{"formula": "F-covered AlN(0001) (3 F per 4 topmost Al)", "case": "surface Al atom (bonded to 3 N, and to F of the adsorbate; 1.7 Å below the adsorbate-free surface's top heavy atom) beside reacted CF2 (split into C (on Al and N) and 2 × F (on Al)), at a coverage of 1.00/nm²", "xc": "HSE06 ΔSCF on r²SCAN+rVV10 geometries", "remark": "its lab check passed, but had no case like this; the slab has an unscreened polarization field; the slab's own field lowers the top's lines by roughly 0.55 eV against the substrate's; its calibration, in a metal, may not carry over; other products may be lower", "EB(Al 2p3/2) (adsorbate-free surface E_vac = 0, calibrated to one experimental line) [eV]": 79.99}
{"formula": "bare α-Al2O3(0001)", "case": "surface Al atom (bonded to 3 O, and to Se of the adsorbate; 0.3 Å above the adsorbate-free surface's top heavy atom) beside intact adsorbed H2Se, coverage 0.73 per nm²", "xc": "r²SCAN ΔSCF on r²SCAN+rVV10 geometries", "remark": "its lab check passed, but had no case like this; its calibration, in a metal, may not carry over; at best metastable, as a reacted form is lower", "EB(Al 2p3/2) (adsorbate-free surface E_vac = 0, calibrated to one experimental line) [eV]": 78.53}
{"formula": "pristine aluminum (111) substrate", "case": "surface Al atom (bonded to 9 Al, and to Ga of the adsorbate; 0.1 Å above the adsorbate-free surface's top heavy atom; one of 3 alike) beside reacted GaEt3 (split into C4H10Ga (on Al) and C2H5 (on Al)), at a coverage of 0.91/nm²", "xc": "r²SCAN ΔSCF on r²SCAN+rVV10 geometries", "remark": "its lab check passed, but had no case like this; other products may be lower", "Al 2p3/2 binding energy (referenced to the Fermi level, calibrated to one measured line) [eV]": 72.57, "Al 2p3/2 binding energy shift relative to the substrate peak [eV]": -0.08, "initial-state contribution to the Al 2p3/2 core-level shift relative to the substrate peak [eV]": -0.03, "final-state contribution to the Al 2p3/2 core-level shift relative to the substrate peak [eV]": -0.05}